Computed values

Ba2FePtO6 in Fm-3m was studied in r2SCAN+U, where its incompressibility equals 163 GPa.